{"compound": "Ga4Sc2Ca4O13", "space_group": "I-42m", "method": "TM", "remark": "doubtful: the cell isn't fully relaxed", "ΔH_f [eV atom⁻¹]": -2.56}
{"compound": "NiCuPt2Zr8", "space_group": "I4/mmm", "method": "DFT (PBEsol)", "ΔH_f [eV atom⁻¹]": -0.45}
{"compound": "VMoGe4", "space_group": "Cmmm", "method": "r2SCAN meta-GGA", "λ": 0.235, "electron mean free path (EMFP) at room temperature [nm]": 8.441}
{"compound": "SnSi5", "space_group": "P3m1", "system": "ε_biax = +3% in the (0001) plane", "method": "SCAN", "computed bandgap energy [eV]": 0.44}